Calculated properties

HSE06 with spin–orbit coupling predicts that electrons in Li4(BH4)(NH2)3 in I213 has a maximum S²σ/τ at 300 K of 3.2 ×10¹⁰ W/(m K² s), a maximum S²σ/τ at 600 K of 8.6 ×10¹⁰ W/(m K² s) and a maximum S²σ/τ at 900 K of 14 ×10¹⁰ W/(m K² s).

HSE06 with spin–orbit coupling predicts that electrons in Ag2CuTaTe4 in P-42m has a maximum power factor divided by relaxation time at 300 K with a Seebeck coefficient magnitude of at least 100 μV/K of 12 ×10¹⁰ W/(m K² s).